formula	space group	theory	remark	ΔH_mix relative to TaCr2 (Fd-3m) and NbCr2 (Fd-3m) [meV per atom]
TaNb3Cr8	P-4m2	BEEF-vdW	doubtful: it includes the strain energy of another functional's geometry	-0.272